{"formula": "Cl-substituted Cu site at the metastable Al-terminal θ-CuAl2(001)–Ta-terminal WC-type TaN(0001) coincidence-lattice interface", "case": "substituting on the most open Cu site, one solute atom per 1.08 nm², matched at 3:15 surface cells, rotated by 15°, TaN strained by 0.1% and -3.7%", "xc": "r2SCAN", "remark": "not checked against measurements; an idealized interface, with no sites tried inside the TaN; the clean interface may be only metastable; may depend strongly on the coverage", "segregation energy from its most stable form, off the lattice sites beside an empty Cu site, in bulk CuAl2 (negative if bound) [eV]": -1.31}